First-principles data

Crystal & Symmetry & Functional & Remark & K/μ & Longitudinal speed of sound [km/s] & Transverse elastic wave velocity v_t [km/s] & v_m [km/s] & θ_D [K] & κ_ph,min [W/m·K] \\
\hline
orthorhombic MgCa4Si2N6 & Fddd & DFT (r2SCAN) & - & 1.96 & 7.63 & 4.21 & 4.69 & 587 & 1.6 \\
rhombohedral Pb4Ni3La4 & R3 & DFT (r2SCAN) & metallic, and in good metals electrons carry most of the heat & 2.98 & 2.94 & 1.41 & 1.59 & 159 & 0.36 \\